Simulation summary

Task: estimate the r²SCAN result for YAgAu3 [P2_1/m, #11].
Answer: Y 4d orbital occupancy per atom 2.3, E_F-referenced center of mass of the occupied Y 4d partial DOS -3.05 eV, Ag 4d orbital occupancy per atom 9.8, E_F-referenced center of mass of the occupied Ag 4d partial DOS -4.81 eV, Au 5d orbital occupancy per atom 9.7 and E_F-referenced center of mass of the occupied Au 5d partial DOS -4.61 eV

Task: estimate the r²SCAN result for ScZrRuCu [F-43m].
Answer: Sc 3d orbital occupancy per atom 1.8, E_F-referenced center of mass of the occupied Sc 3d partial DOS -2.24 eV, Zr 4d orbital occupancy per atom 3.1, E_F-referenced center of mass of the occupied Zr 4d partial DOS -2.43 eV, Ru 4d orbital occupancy per atom 7.5 and E_F-referenced center of mass of the occupied Ru 4d partial DOS -2.40 eV

Task: estimate the r2SCAN+rVV10 result for C10H18CaCl2N2O4 [P21/c].
Answer: C 2p orbital occupancy per atom 2.7, centroid of the occupied C 2p PDOS (E_VBM = 0) -4.49 eV, O 2p orbital occupancy per atom 4.8, centroid of the occupied O 2p PDOS (E_VBM = 0) -2.50 eV, N 2p orbital occupancy per atom 3.6 and centroid of the occupied N 2p PDOS (E_VBM = 0) -6.68 eV

Task: estimate the r²SCAN result for La2Ni2Zn [C2/c, #15].
Answer: La 5d orbital occupancy per atom 2.6, E_F-referenced center of mass of the occupied La 5d partial DOS -2.07 eV, La 4f orbital occupancy per atom 0.2, E_F-referenced center of mass of the occupied La 4f partial DOS -1.53 eV, Ni 3d orbital occupancy per atom 8.9 and E_F-referenced center of mass of the occupied Ni 3d partial DOS -1.85 eV